First-principles data

compound; symmetry; case; method; remark; result
Ru; Fm-3m; under a constant hydrostatic pressure of 4 GPa; DFT-r2SCAN; -; lattice constant a 3.770 Å
low-k organosilicate glass (SiCOH) with a 1:3 CH3:Si ratio (Si30C10O55H30 supercell); -; reaction Si-O + CH3OH → Si-OCH3 + H-O of one molecule with one Si-O bond, for the bond that gave the lowest TS in the search; r2SCAN+rVV10; "barely checked against measurements; the glass is a bond-switching model; probably about 0.2 eV too low, to judge by coupled cluster on molecules"; activation barrier (from the molecule's lowest state beside the bond) 0.85 eV
RuSi; Pm-3m; Zn migration by the vacancy mechanism, on Ru's site, paired with a vacancy of Ru, rich limits set by the pure elements or spontaneous vacancies, ignoring other compounds; RPBE on r2SCAN geometries; "the same calculation in r2SCAN missed its lab check; an upper bound; diffusion in real samples may be far faster"; "activation energy of diffusion with equilibrium vacancies (Ru-rich) 4.30 eV; activation energy of diffusion with equilibrium vacancies (Si-rich) 3.83 eV"
near-interface O vacancy in HfO2/SiO2/strained Si0.75Ge0.25(001) (in-plane lattice constant of Si); -; 1.2 Å into the amorphous SiO2 from interface 1, the upper (001) face of Si0.75Ge0.25 against SiO2, total charge 0, reaction: Si-Si + H2O → Si-OH + H-Si; DFT-r2SCAN; "one path at one site in one model; may include a change elsewhere in the stack; not checked against measurements"; "forward barrier 0.62 eV; reverse barrier 2.61 eV; reaction energy (final less initial state) -1.99 eV"
amorphous Al3O3N; -; reaction Al-O + NH3 → Al-NH2 + H-O of one molecule with one Al-O bond, at one 1.98 Å bond picked for a low transition state, with the attacked Al bonded to 4 O and 1 N, and the leaving O to 3 Al at angles of 89° and 138° to the bond; transition-state theory on r2SCAN+rVV10; "not checked against measurements; a learned potential made the glass; other bonds change too; the search is unsure in glasses with a metal; includes the molecule's move from another atom, where it may react more easily; rough, as the saddle's unstable mode wasn't resolved; the attacked bond doesn't fully break; a higher saddle may lie on the way; no tunnelling or back reaction"; "log10 of the rate constant in s⁻¹ (once the molecule is beside the bond, 400 °C) 8.9; log10 of the rate constant in s⁻¹ (once the molecule is beside the bond, 900 °C) 10.6"
alpha-aluminium oxide; R-3c, rhombohedral; molybdenum at the aluminum position, charge +1, spin 1, about C1 symmetry, nucleus: Al with 6 O at 1.83 to 1.99 Å, 3.54 Å from the atom with the most spin, mean of 2 alike; PBEsol on HSE06 geometries; -; "quadrupole coupling eQVzz/h of ²⁷Al 2.65 MHz; net spin on the atom (in its Voronoi cell) 0.005 electrons"
individual Cu adatom at the Pd(111) B-step with triangular microfacets; -; -; RPBE; "the same calculation in r2SCAN+rVV10 missed its lab check on barriers; the slab's magnetism may be an artefact"; "hopping barrier on the upper terrace 0.102 eV; hopping barrier along the step's foot 0.302 eV; barrier for descending the step by a hop, from its upper edge 0.484 eV; Ehrlich-Schwoebel barrier by a hop (descent saddle less terrace saddle) 0.408 eV; barrier for descending the step by exchange, from its upper edge 0.302 eV; Ehrlich-Schwoebel barrier by exchange (descent saddle less terrace saddle) 0.226 eV"
wurtzite gallium(III) nitride; P6_3mc, hexagonal; rhodium at an interstitial site, charge 0, spin 1/2, about C1 symmetry, nucleus: Ga with 4 N at 1.91 to 1.95 Å, 4.16 Å from the atom with the most spin; r2SCAN on HSE06 geometries; -; "quadrupole coupling eQVzz/h of ⁶⁹Ga -4.03 MHz; net spin on the atom (in its Voronoi cell) 0.010 electrons"
Ga2O3 in the amorphous state; -; "O atom (bonded to 3 Ga; 2.46 Å from the defect) at an O vacancy with one H 2.9 Å away (charge -1; as H on metal; the missing O was bonded to 3 Ga; the metals nearest to the vacant site are Ga at 1.3 Å, Ga at 1.6 Å, Ga at 2.6 Å, Ga at 3.5 Å and Ga at 3.5 Å)"; DFT-r2SCAN; "not checked against measurements; a learned potential made the glass; metals trap two of the electrons; without the cell's charged background, about 0.2 eV higher per unit of positive charge; with the core hole its sign may differ"; "initial-state O 1s binding-energy shift (relative to its element's mean in the defect-free film) -0.67 eV; initial-state O 1s binding-energy shift (relative to the same atom without the defect) -0.02 eV"
a-InZnO (In:Zn = 1:2); -; O atom (bonded to 3 In and 1 Zn at 1.97 to 2.28 Å), defect-free quenched configuration #6; r2SCAN with semicore states; "such values missed their lab check; a learned potential made the glass"; quadrupole coupling C_Q of ¹⁷O -2.18 MHz
Si on Hf's site near the interface of HfO2 on Si(001); -; 3.1 Å into the amorphous HfO2 from interface 1, the upper (001) face of Si against HfO2, at a site bonded to 6 O; DFT-HSE06; one site in one model; "net spin moment (charge state 0) 0.00 μB; length of the Si atom's shortest bond, to O (charge state 0) 1.674 Å; intrinsic atomic orbital (IAO) charge of the Si atom (charge state 0) 1.67 e"
unsupported 4-cation-layer (010) slab cleaved from ferroelectric o-ZrO2 (Pca21); -; c as the polar axis, uptake of 2 H2O per surface in a 27 Å² cell; HSE06 on r2SCAN+rVV10 geometries; "the same calculation in r2SCAN+rVV10 missed its lab check; the bare film is only metastable; it may have no barrier to the lower form; only metastable"; energy change from the bare film (per H2O taken up, negative if favorable) -1.493 eV
a-InZnO (In:Zn = 1:3); -; "Zn atom (bonded to 4 O and 1 H; to 5 O without the defect; 2.04 Å from the defect) at an O vacancy holding one H (charge +1; as H on metal; the missing O was bonded to 1 In and 3 Zn; nearest metals Zn at 1.7 Å, Zn at 2.2 Å, In at 2.2 Å, Zn at 2.5 Å and Zn at 3.2 Å)"; DFT-r2SCAN; "such values missed their lab check; a learned potential made the glass"; "quadrupole coupling C_Q of ⁶⁷Zn -9.3 MHz; field-gradient asymmetry η 0.76"
ordered Ga0.875Al0.125As; F-43m, cubic; iron at the aluminum position, atomically ordered alloy; DFT-r2SCAN; -; "distance from the Fe atom to its nearest neighbour, As (charge 0) 2.41 Å; displacement of the Fe atom from the lattice site (charge 0) 0.01 Å; distance from the Fe atom to its nearest neighbour, As (charge -1) 2.41 Å; displacement of the Fe atom from the lattice site (charge -1) 0.02 Å"
m-hafnium dioxide; -; defect pair of niobium at the hafnium position and scandium at the hafnium position, charge -1, spin 1/2, about C1 symmetry, nucleus: Nb with 7 O at 1.96 to 2.28 Å, part of the defect and with the most spin; r2SCAN on HSE06 geometries; -; net spin on the atom (in its Voronoi cell) 0.752 electrons
a-GaZnO (Ga:Zn = 1:1); -; Zn atom (bonded to 4 O at 1.94 to 2.01 Å) (the higher in coupling of 2 such), defect-free quenched configuration #8; LAK on r2SCAN geometries; "such values missed their lab check; a learned potential made the glass"; quadrupole coupling C_Q of ⁶⁷Zn -8.4 MHz
zinc-blende GaAs; F-43m; Mg on Ga's site next to a vacancy of As, charge 0, atom: Ga with 3 As at 2.53 to 2.54 Å and 1 Mg at 3.15 Å, 2.0 Å from the defect; HSE06 ΔSCF on r2SCAN geometries; "such values missed their lab check, which had only other elements; one k-point can split like atoms by about 0.3 eV"; core-level Ga 2p binding-energy shift (relative to the perfect crystal) -0.24 eV
isolated Cu adatom on Au(111) under 3% biaxial tensile strain; -; -; transition-state theory on RPBE with r2SCAN+rVV10's prefactor; not checked against measurements; rate per path of hopping in the easiest direction (25 °C) 1.5e+11 s⁻¹
reaction HN(CH3)2* → N(CH3)2* + H* on Al-terminated γ-TiAl(110) precovered with 8.8 C per nm²; -; slab area 1.37 × 10⁻¹⁴ cm² per cell; rev-vdW-DF2; "the layer has a lower arrangement that the search missed; the surface itself rearranges; counts from the reactant's rearranged layer; may include a further rebuilding of the surface; the layer is metastable"; "N-H distance in the transition state (breaking bond) 1.51 Å; magnitude of the transition state's imaginary frequency (rigid slab) 893 cm-1; zero-point correction to the forward barrier -0.21 eV"
beta-silicon nitride; P6_3/m, hexagonal; bismuth at the silicon position, charge -2, spin 1/2, about Cs symmetry, nucleus: Si with 4 N at 1.71 to 1.74 Å, 5.66 Å from the atom with the most spin, mean of 2 alike; DFT-HSE06; -; net spin on the atom (in its Voronoi cell) 0.001 electrons
anatase TiO2; I41/amd; Mg on Ti's site, net spin 1 μB at charge -1 and 0 μB at charge -2; HISS; "one charge is never the lowest (negative U); such values missed their lab check"; "relaxation energy (charge -1, from the geometry of charge -2) 1.63 eV; Huang Rhys factor (charge -1, from the geometry of charge -2) 37; effective phonon energy (charge -1, along the -1/-2 configuration coordinate) 40 meV; relaxation energy (charge -2, from the geometry of charge -1) 1.77 eV; Huang Rhys factor (charge -2, from the geometry of charge -1) 36; effective phonon energy (charge -2, along the -1/-2 configuration coordinate) 45 meV"
amorphous InGaZnO4; -; hydroxyl's O at interstitial H (charge +1); r2SCAN with a full core hole; "such values missed their lab check; a learned potential made the glass; some sites aren't minima in HSE06; some sites include a lasting rearrangement of the glass"; "shift of the centroid of the O K-edge absorption (relative to the same atom without the defect, mean over the 4 sites where it's bonded to 2 In) 0.96 eV; shift of the centroid of the O K-edge absorption (relative to the same atom without the defect, mean over the 7 sites where it's bonded to 2 In and 1 Ga) 0.94 eV; shift of the centroid of the O K-edge absorption (relative to the same atom without the defect, mean over the 9 sites where it's bonded to 1 In and 1 Ga) 0.97 eV"
4H-silicon carbide; P6_3mc, hexagonal; defect pair of scandium at the silicon position and scandium at the silicon position, kk configuration on Si sites, total magnetic moment 0 μ_B for q = 0 and 1 μ_B for q = -1, metastable configuration for q = -1; DFT-HSE06; "the spin is unsure; may be a broken-symmetry spin state"; "transition level above valence band (0/-1) 0.51 eV; transition level below conduction band (0/-1) 2.63 eV"
amorphous indium gallium zinc oxide (In:Ga:Zn = 5:1:3 in atomic ratio) with interstitial hydrogen; -; electron chemical potential at the CBM, ½H2 as the reservoir; DFT-HSE06; "a learned potential made the glass; the activation energy is too high, to judge by measurements"; standard deviation over samples of the lowest formation energy plus long-range migration barrier (charge +1) 0.07 eV